Calculated properties

crystal  symmetry  functional  remark  result
SrIrAl9  P63/mmc  r2SCAN  -  Ir 5d electron count per atom (filled states) 8.2; barycentre of the filled part of the Ir 5d band referenced to the Fermi energy -3.98 eV; Al 3p electron count per atom (filled states) 2.2; barycentre of the filled part of the Al 3p band referenced to the Fermi energy -3.75 eV
La3Zr2TaN6  C2/m  r2SCAN  -  elastic constant C46 12.4 GPa
G-phase Zr6Ni16Ge7  -  r2SCAN  metallic, and in good metals electrons carry most of the heat  electron thermal conductivity ke at 300 K (WF law) 10 W m-1 K-1; Pugh ratio (K/G) 2.09; longitudinal elastic wave velocity (vl) 6.03 km s⁻¹; S-wave velocity VS 3.26 km s⁻¹; Debye-averaged speed of sound 3.64 km s⁻¹; characteristic Debye temperature Θ 457 K; minimum lattice thermal conductivity κ_min 1.2 W m-1 K-1
In3SeCl7  P3m1  r2SCAN+rVV10  -  formation energy relative to the convex hull 23 meV/atom; cohesive energy of the solid 3.13 eV per atom; ρ 3.84 g/cm^3
CuAl3  Pnma  r2SCAN  -  formation energy from the elements -0.1 eV per atom
Li2NiSn3O8  R-3m  HSE06  -  size of the largest magnetic moment inside any nickel atomic sphere 1.71 μ_B
C7H10Al3FNO12P3  P-1  r2SCAN+rVV10 shifted to the HSE06 gap  -  long-wavelength index of refraction 1.58; electronic contribution to the dielectric constant 2.50; index of refraction at 589 nm 1.60; static electronic birefringence 0.117; birefringence Δn at 589 nm 0.128; Abbe value 50
BaCaF2  R-3m  HSE06  -  calculated band gap 0.0 eV
MoFe4Pt  F-43m  r2SCAN  -  average volume of molybdenum atoms by Bader partitioning 14.6 Å3; average volume of iron atoms by Bader partitioning 10.8 Å3; average volume of platinum atoms by Bader partitioning 19.0 Å3
CaIr2As2  P4/nmm  r2SCAN  -  ρλ along the worst axis 61.0 ×10⁻¹⁶ Ω m²
Ni2FeSnO6  R3  r2SCAN+U  -  shortest Fe–O distance 1.97 angstrom; shortest Ni–O distance 1.99 angstrom; shortest Sn–O distance 2.02 angstrom
BaCuZnGa2  I-4m2  r2SCAN  -  atomic volume 21 Å³/atom
NdPtSn  Pnma  r2SCAN  -  formation energy from the elements -1.1 eV per atom
AuTa2Se6  C2/m  r2SCAN+rVV10  -  plasma frequency 2.01 eV; Fermi-surface rms average of vF 3.43 ×10⁵ m/s; bulk resistivity × electron mean free path 48.3 ×10⁻¹⁶ Ω m²; lowest Drude plasma frequency 0.68 eV; ωp,max 3.19 eV; resistivity scaling figure of merit ρλ for the best axis 20.7 ×10⁻¹⁶ Ω m²
Tl-2212 (Tl2Ba2CaCu2O8)  -  r2SCAN+U  -  Vzz(Ca) -1.21 ×10²¹ V/m²; Ca-site field-gradient asymmetry parameter 0.00; absolute value of the nuclear quadrupole coupling constant of calcium 1.19 MHz; Ca NQR frequency ν_NQR (highest line) 0.255 MHz; Vzz(Cu) -3.35 ×10²¹ V/m²; Cu-site field-gradient asymmetry parameter 0.00
Na3Y2PuTe6  C2/m  r2SCAN+rVV10  -  atomic volume 32 Å³/atom
Al9CrO12(BO3)2  P1  HSE06  -  size of the largest magnetic moment inside any chromium atomic sphere 2.42 μ_B
Y5Bi4Te  I4/m  r2SCAN+rVV10  -  color coordinate L* 70; redness (a*) -1; CIELAB yellow-blue coordinate b* 1; CIELAB chroma 1
Ba4CaZn5  P4/mmm  r2SCAN  -  elastic constant C11 40.8 GPa; elastic constant C12 16.2 GPa; elastic constant C13 15.0 GPa; elastic constant C33 46.8 GPa; elastic constant C44 15.5 GPa; elastic constant C66 21.4 GPa
(ClF)(Cl2)2  Cm  r2SCAN+rVV10  -  electron DOS effective mass 5.3 m0; NC (300 K) 3e+20 cm^-3; energy of the next conduction band above the lowest one 0.21 eV; mh* 3.9 m0; hole density-of-states effective mass 6.4 m0; NV (300 K) 4.1e+20 cm^-3
Zr6BSb2  P-62m  r2SCAN  -  volume-normalised absorption cross-section of a small spherical particle in water over 400–700 nm 14 μm²/μm³; volume-normalised absorption cross-section of a small spherical particle in water over 700–1350 nm 4.0 μm²/μm³
SnNb3Se6  P6322  r2SCAN  -  barycentre of the filled part of the Se 4p band referenced to the Fermi energy -3.40 eV
Zr4Zn3  I4/mmm  r2SCAN  -  average Bader charge of Zr 0.56 e; average Bader charge of Zn -0.75 e
MnPdZn2  Fm-3m  r2SCAN  -  net magnetization 0.81 T; Fermi-level spin polarization -2 %
ScRuPdGa  F-43m  r2SCAN  -  formation energy from the elements -0.7 eV per atom
Na3Cu2SbO6  C2/m  r2SCAN+U  -  O 2p electron count per atom (filled states) 5.2; VBM-referenced center of mass of the occupied O 2p partial DOS -2.49 eV
SrLa3Mn3CrO12  R3  r2SCAN+U  -  ρ 6.46 g/cm^3
Ta2Rh3Ir3  Pmmm  r2SCAN  -  formation energy from the elements -0.7 eV per atom
LaEu2PdPt2Pb3  Amm2  r2SCAN  -  average volume of lanthanum atoms by Bader partitioning 21.6 Å3; average volume of europium atoms by Bader partitioning 19.7 Å3; average volume of palladium atoms by Bader partitioning 21.5 Å3; average volume of platinum atoms by Bader partitioning 28.6 Å3; average volume of lead atoms by Bader partitioning 27.2 Å3
Zr2RhPt  Amm2  r2SCAN  -  volume-normalised absorption cross-section of a small spherical particle in water over 400–700 nm 13 μm²/μm³; volume-normalised absorption cross-section of a small spherical particle in water over 700–1350 nm 5.2 μm²/μm³
TaRhIrZn  I-4m2  r2SCAN  -  formation energy from the elements -0.7 eV per atom
LaY3Mg2  P4/mmm  r2SCAN  -  D(EF) 1.01 per eV per atom